orthorhombic Co1 Fe1 Nb1 [Imma, No. 74]
functional: r²SCAN
imaginary part of the interband dielectric function at 0.5 eV: 107
imaginary part of the interband dielectric function at 0.75 eV: 67
imaginary part of the interband dielectric function at 1 eV: 38
imaginary part of the interband dielectric function at 1.25 eV: 35
imaginary part of the interband dielectric function at 1.5 eV: 34
imaginary part of the interband dielectric function at 2 eV: 31